[r2SCAN on r2SCAN+rVV10 geometries] freestanding (101)-oriented tetragonal Hf0.5Zr0.5O2 (P42/nmc) thin film with a thickness of 5 cation layers, Miller indices referred to a 3.6 × 3.6 × 5.2 Å cell, alternating Hf and Zr planes, 5 H2O adsorbed per 45 Å² cell on each surface (remark: the same calculation in r2SCAN+rVV10 missed its lab check; it may have no barrier to the lower form; only metastable): surface formation energy (mean of both faces, relative to the crystal and free H2O at 0 K) = -0.56 J m-2